First-principles data

GGA-PBEsol gives the Al interstitial in 3C-SiC (charge +3) an isotropic on-site force constant of Al of 29.9 eV/Å².
GGA-PBEsol predicts that the Al interstitial in bixbyite In2O3 (charge +3) has a smallest eigenvalue of the on-site force-constant matrix of Al of 25.8 eV/Å², a middle eigenvalue of the on-site force-constant matrix of Al of 29.6 eV/Å² and a maximum principal value of the onsite force-constant tensor Φ_ii of the aluminum atom of 30.9 eV/Å².
r²SCAN gives zinc-blende AlAs an isotropic on-site force constant of Al of 10.1 eV/Å².
r²SCAN gives an Al atom occupying a Ga lattice site in cubic GaAs (neutral) an isotropic on-site force constant of Al of 10.3 eV/Å².
GGA-PBEsol gives Al on Ge's site in rutile GeO2 (space group P42/mnm) (charge -1) a smallest eigenvalue of the on-site force-constant matrix of Al of 14.0 eV/Å², a middle eigenvalue of the on-site force-constant matrix of Al of 16.8 eV/Å² and a maximum principal value of the onsite force-constant tensor Φ_ii of the aluminum atom of 25.5 eV/Å².
r²SCAN gives the Al interstitial in cubic diamond (C) (charge +2, 1 unpaired electron) a smallest eigenvalue of the on-site force-constant matrix of Al of 36.4 eV/Å², a middle eigenvalue of the on-site force-constant matrix of Al of 46.1 eV/Å² and a maximum principal value of the onsite force-constant tensor Φ_ii of the aluminum atom of 69.5 eV/Å².
HSE06 predicts that an Al atom occupying a Ga lattice site in ZnInGaO4 (space group R3m) (ordered model, neutral) has a smallest eigenvalue of the on-site force-constant matrix of Al of 15.5 eV/Å², a middle eigenvalue of the on-site force-constant matrix of Al of 22.4 eV/Å² and a maximum principal value of the onsite force-constant tensor Φ_ii of the aluminum atom of 22.4 eV/Å².
GGA-PBEsol predicts that Al on B's site in cubic BAs (space group F-43m) (neutral) has an isotropic on-site force constant of Al of 17.0 eV/Å².
GGA-PBEsol gives the Al interstitial in rock-salt MgO (charge +3) an isotropic on-site force constant of Al of 38.8 eV/Å².